First-principles data

When a C atom (in C2F3O2; bonded to 3 F and C) of reacted CF3COOH (split into C2F3O2 (on Hf) and H (on O)) on a-HfO2 with OH coverage of 6.7 nm⁻² (coverage 0.84 per nm²) is calculated with r²SCAN+rVV10 (remark: one small patch, and a learned potential made the glass; other products may be lower), the shortest C–F bond is 1.34 Å, the longest C–F bond length is 1.35 Å, the C-C bond distance is 1.54 Å and the vertical distance above the highest heavy atom of the adsorbate-free surface is 0.9 Å.
We ran r²SCAN+rVV10 on a C atom (in C2F3O; bonded to 3 F and C) of reacted CF3COOH (split into OH (on Si) and C2F3O (on Ni and Si)) on bare, unpassivated NiSi(010) (space group No. 62, Pnma setting, b shortest) (coverage 0.89 per nm²) (remark: the thin slab distorts; the surface is metastable, as it has a lower form; other products may be lower) and found that its shortest C–F bond is 1.34 Å, its longest C–F bond length is 1.36 Å, its C-C bond distance is 1.50 Å and its vertical distance above the highest heavy atom of the adsorbate-free surface is 2.7 Å.
When a C atom (bonded to 2 F, and to O and Ga of the surface) of intact adsorbed CF2 on amorphous InGaZnO4 with 6.9 OH per nm² (coverage 0.86 per nm²) is calculated with r²SCAN+rVV10 (remark: one small patch, and a learned potential made the glass; the surface is metastable, as it has a lower form; a bond of the surface opens), the shortest C–F bond is 1.38 Å, the longest C–F bond length is 1.40 Å, the d(C–O_surf) is 1.38 Å, the d(C–Ga_surf) is 2.01 Å and the vertical distance above the highest heavy atom of the adsorbate-free surface is 0.4 Å.